DFT results

Cl on O's site in amorphous In-Ga-Zn oxide (In:Ga:Zn = 5:1:6) by DD-PBE0 (remark: a learned potential made the glass; not checked against measurements) -> standard deviation over sites of the reaction energy of filling the O vacancy (from ½Cl2, charge 0 when empty and +1 when filled, Fermi level at the conduction band minimum) 0.53 eV, standard deviation over sites of the reaction energy of filling the O vacancy (from ½Cl2, charge +2 when empty and +1 when filled, Fermi level at the conduction band minimum) 0.28 eV
clean germanium-terminated silicon (001) surface, 2×1, reaction Sb (second layer) + Ge (top layer) → Sb (top layer) + Ge (second layer) (direct exchange between the top two layers; the two bonded atoms swap places directly, with no adatom or vacancy to help), 2.36 nm² cell by HSE06-D3(BJ)//r2SCAN+rVV10 (remark: not checked against measurements) -> reaction energy -0.55 eV, reaction energy (to the product, at the best site found) -0.73 eV
Ir(111), with a quarter layer of O in fcc hollows (2×2), O atom (bonded to C, and to Ir of the surface) of intact adsorbed acetone, coverage 0.98 per nm² by r2SCAN+rVV10 -> bond length O-C 1.24 Å, bond length O-Ir (to the surface) 2.12 Å, height above the adsorbate-free surface's top heavy atom 0.9 Å
the reaction CoCp2(g) → Co(s) + 15/2 C(s) + 5/2 CH4(g) by optB88-vdW//rev-vdW-DF2 (remark: this method missed its lab check, putting depositions too far uphill) -> electronic reaction energy -5.14 eV, reaction free energy with each gas at 1 bar (200 °C) -5.79 eV, reaction free energy with each gas at 1 bar (300 °C) -5.92 eV, reaction free energy with each gas at 1 bar (400 °C) -6.04 eV
second intermediate in the aqueous cleavage of the Si-N bond of SiF3-N(SiH3)2 (a cluster model of silicon nitride) by F⁻, 3 further explicit waters, etchant at 1 mol/L, associative path; at this point: adduct by B3LYP-D4/C-PCM -> Si-N distance (bond to the leaving group) 1.818 Å, Si-O distance (new bond) 1.964 Å, angle between the new bond and the bond to the leaving group 88 degrees
gallium antimonide (GaSb), substitutional Zr on the Ga site, with the pure elements as reservoirs by HSE06 (remark: an unsure finite-size correction; a hybrid suits this metal reservoir poorly; not checked against measurements) -> formation energy with Fermi level in mid gap 1.47 eV, most stable charge with Fermi level in mid gap 0.00 e, formation energy with Fermi level at valence band top (charge +1) 1.12 eV, formation energy with Fermi level at valence band top (charge 0) 1.47 eV, formation energy with Fermi level at valence band top (charge -1) 2.18 eV
hydroxylated m-HfO2(-111) with terminal and bridging OH coverages of 2.3 and 2.3 nm⁻², Cl atom (bonded to Si; accepting an H bond from O) of intact adsorbed SiCl4, coverage 0.76 per nm² by HSE06 ΔSCF on r2SCAN+rVV10 geometries (remark: not checked against measurements; at best metastable, as a reacted form is lower) -> core-level Cl 2p3/2 binding-energy shift (relative to Cl bonded to Si in gaseous SiCl4) -2.51 eV
amorphous In-Ga-O with In:Ga = 1:2, O atom (neighbours Ga at 1.87 Å (which has 3 O), Ga at 1.95 Å (5 O), In at 2.12 Å (5 O); 2.69 Å from the defect) at interstitial H (charge -1; as H on metal; nearest metals Ga at 1.5 Å, In at 3.0 Å, In at 3.0 Å, Ga at 3.1 Å and Ga at 3.2 Å) by HSE06 on r2SCAN geometries (remark: such values missed their lab check; a learned potential made the glass; usually not the lowest form at this charge) -> quadrupole coupling C_Q of ¹⁷O -3.56 MHz, field-gradient asymmetry η 0.84